DFT results

formula & symmetry & system & functional & result \\
\hline
Co1 Rh1 Ti4 & P4/mmm & - & PBEsol+SOC & density of states within about 0.4 eV of the Fermi energy 0.834 states/eV per atom; largest orbital moment magnitude on any atom 0.003 μB \\
Sr5RhAg2 & P-1 & Au substituting for Rh, 1 in 4 & HSEsol & density of states within about 0.4 eV of the Fermi energy 0.531 states/eV per atom \\